Simulation summary

Within r²SCAN+rVV10, an orthorhombic (Pca2_1) Hf0.5Zr0.5O2(001) ferroelectric capacitor with W(111) electrodes at zero bias (8 cation planes thick, ordered alloy, bcc W strained to fit the film, abrupt single-domain model, polarization counted from cubic fluorite, planes counted from the interface that the polarization points away from) (remark: not checked against measurements; the electrode is strained by up to 6.7%) is found to have a N(EF) in cation plane 7 of 0.0087 per eV per cation and a N(EF) in cation plane 8 of 0.19 per eV per cation. a shorted capacitor of polar (Pca21) Hf0.5Zr0.5O2 (001) between Si-ended CoSi2(001) electrodes (8 cation planes thick, ordered alloy, fluorite-type CoSi2 strained to fit the film, abrupt single-domain model, polarization counted from cubic fluorite, with 1 O removed for each outermost cation at its top interface, polarized toward the top interface, planes counted from the interface that the polarization points away from) was studied in r²SCAN+rVV10 (remark: not checked against measurements; the electrode is strained by up to 5.1%), where its N(EF) in cation plane 7 equals 0.12 per eV per cation and its N(EF) in cation plane 8 equals 0.38 per eV per cation. (001)-oriented polar orthorhombic Hf0.5Zr0.5O2 (space group Pca2_1) between short-circuited titanium-terminated TiN(111) electrodes (8 cation planes thick, ordered alloy, rock-salt TiN strained to fit the film, abrupt single-domain model, polarization counted from cubic fluorite, polarized from bottom to top, with one O vacancy in the outermost layer at the top interface, one per 79 Å², neutral cell, planes counted from the interface that the polarization points away from) was studied in r²SCAN+rVV10 (remark: not checked against measurements; the film became distorted at an interface), where its N(EF) in cation plane 7 equals 0.061 per eV per cation and its N(EF) in cation plane 8 equals 0.36 per eV per cation. Within r²SCAN+rVV10, a wurtzite Al0.67Sc0.33N(0001) thin-film capacitor with its top and bottom Pt(111) electrodes shorted together (8 cation planes thick, ordered alloy with zigzag chains of the rarer cation, fcc Pt strained to fit the film, abrupt single-domain model, with 1/3 N removed for each outermost cation at its top interface, polarized away from the top interface, planes counted from the interface that the polarization points away from) (remark: not checked against measurements) is found to have a N(EF) in cation plane 7 of 0.010 per eV per cation and a N(EF) in cation plane 8 of 0.018 per eV per cation. a shorted capacitor of tetragonal (P4mm) PbTiO3 (001) between SrO-ended SrRuO3(001) electrodes (17 cation planes thick, ending in TiO2, at -2% biaxial strain, cubic perovskite SrRuO3 strained to fit the film, abrupt single-domain model, planes counted from the interface that the polarization points away from) was studied in r²SCAN+rVV10 (remark: not checked against measurements), where its N(EF) in cation plane 7 equals 2.2e-07 per eV per cation, its N(EF) in cation plane 8 equals 1.5e-06 per eV per cation, its N(EF) in cation plane 9 equals 7.5e-07 per eV per cation, its N(EF) in cation plane 10 equals 1.7e-05 per eV per cation, its N(EF) in cation plane 11 equals 2e-05 per eV per cation and its N(EF) in cation plane 12 equals 0.00017 per eV per cation. an orthorhombic (Pca2_1) Hf0.5Zr0.5O2(001) ferroelectric capacitor with Mo(110) electrodes at zero bias (8 cation planes thick, ordered alloy, bcc Mo strained to fit the film, abrupt single-domain model, polarization counted from cubic fluorite, polarized from bottom to top, with one O vacancy between cation planes 1 and 2 from the bottom, on a site that is threefold in the bulk, one per 79 Å², neutral cell, planes counted from the interface that the polarization points away from) was studied in r²SCAN+rVV10 (remark: not checked against measurements), where its N(EF) in cation plane 7 equals 0.0081 per eV per cation and its N(EF) in cation plane 8 equals 0.15 per eV per cation. Within r²SCAN+rVV10, a shorted capacitor of tetragonal (P4mm) PbTiO3 (001) between IrO2-ended SrIrO3(001) electrodes (17 cation planes thick, ending in PbO, cubic perovskite SrIrO3 strained to fit the film, abrupt single-domain model, planes counted from the interface that the polarization points away from) (remark: not checked against measurements) is found to have a N(EF) in cation plane 7 of 1.1e-06 per eV per cation, a N(EF) in cation plane 8 of 5.8e-07 per eV per cation, a N(EF) in cation plane 9 of 9.8e-08 per eV per cation, a N(EF) in cation plane 10 of 1.6e-06 per eV per cation, a N(EF) in cation plane 11 of 1.5e-06 per eV per cation and a N(EF) in cation plane 12 of 5.5e-05 per eV per cation. a shorted capacitor of tetragonal (P4mm) KNbO3 (001) between Ag(001) electrodes (16 cation planes thick, ending in NbO2 below and KO above, fcc Ag strained to fit the film, abrupt single-domain model, polarized toward the top interface, planes counted from the interface that the polarization points away from) was studied in r²SCAN+rVV10 (remark: not checked against measurements), where its N(EF) in cation plane 7 equals 0.0034 per eV per cation, its N(EF) in cation plane 8 equals 2.3e-05 per eV per cation, its N(EF) in cation plane 9 equals 4.9e-05 per eV per cation, its N(EF) in cation plane 10 equals 3.9e-07 per eV per cation, its N(EF) in cation plane 11 equals 9.3e-06 per eV per cation and its N(EF) in cation plane 12 equals 1.8e-07 per eV per cation. Within r²SCAN+rVV10, a shorted capacitor of tetragonal (P4mm) PbTiO3 (001) between Pt(001) electrodes (16 cation planes thick, ending in TiO2 below and PbO above, fcc Pt strained to fit the film, abrupt single-domain model, polarized away from the top interface, planes counted from the interface that the polarization points away from) (remark: not checked against measurements) is found to have a N(EF) in cation plane 7 of 2.2e-05 per eV per cation, a N(EF) in cation plane 8 of 5.5e-06 per eV per cation, a N(EF) in cation plane 9 of 2.5e-06 per eV per cation, a N(EF) in cation plane 10 of 2.5e-05 per eV per cation, a N(EF) in cation plane 11 of 1.1e-05 per eV per cation and a N(EF) in cation plane 12 of 0.00050 per eV per cation. Within r²SCAN+rVV10, a short-circuited Hf(0001)/wurtzite Al0.67Sc0.33N(0001)/Hf(0001) capacitor (8 cation planes thick, ordered alloy with zigzag chains of the rarer cation, hcp Hf strained to fit the film, single domain, planes counted from the interface that the polarization points away from) (remark: not checked against measurements; an interface reacted) is found to have a N(EF) in cation plane 7 of 0.017 per eV per cation and a N(EF) in cation plane 8 of 0.095 per eV per cation. Within r²SCAN+rVV10, a short-circuited Ti(0001)/wurtzite Al0.67Sc0.33N(0001)/Ti(0001) capacitor (8 cation planes thick, ordered alloy with zigzag chains of the rarer cation, hcp Ti strained to fit the film, single domain, planes counted from the interface that the polarization points away from) (remark: not checked against measurements; an electrode reconstructed; an interface reacted) is found to have a N(EF) in cation plane 7 of 0.033 per eV per cation and a N(EF) in cation plane 8 of 0.12 per eV per cation.